{"formula": "hexagonal Mg2Ni", "sg": "P6222", "case": "uniaxial strain ∥ [0001]: -2%", "xc": "EAM (force field)", "remark": "doubtful: it relaxed to a cell whose proportions differ from the given one's by over 8%", "energy relative to the unstrained cell [meV/atom]": 1.309, "uniaxial stress, positive in tension [GPa]": -1.093}